First-principles data

formula  space group  case  theory  result
BiSbTeSe2  -  sheet  DFT (PBEsol)  mean NN distance 2.868 Å; z_max − z_min of the atomic positions 7.400 Å; lattice constant a 4.133 Å; b 7.146 Å; average distance from Te to its 3 nearest neighbors 3.034 Å; average distance from Se to its 3 nearest neighbors 2.879 Å
LaCu2 (11-20)  P6/mmm  thickness t = 8.5 Å  DFT (PBEsol)  mean NN distance 2.624 Å; vertical distance between the film's topmost and bottommost nuclei 6.295 Å; shortest interatomic distance 2.423 Å